Computed values

According to DFT-PBE, L12 Pd3Mn has a net magnetic moment of 1.13 μB/atom.
According to PBE+U, Rb2Cr2O3F2 in Cm has a net magnetic moment of 0.00 μB/atom.
According to DFT (r2SCAN), Cu3V2CoO6 in C2 has a net magnetic moment of 0.50 μB/atom.
At the DFT-PBEsol level, CrVSe4 in Imma shows a net magnetic moment of 0.53 μB/atom.
According to DFT (r2SCAN), In2VCS in P-6m2 has a net magnetic moment of 0.19 μB/atom.
At the PBE+U level, BaSrNiF6 in Aea2 shows a net magnetic moment of 0.22 μB/atom.
At the DFT-PBEsol level, Pb2CrSe2Te in P3m1 shows a net magnetic moment of 0.53 μB/atom.
According to DFT-PBEsol, scheelite-type SmAsO4 (-1.2% uniaxial strain along [100]) has a net magnetic moment of 0.83 μB/atom.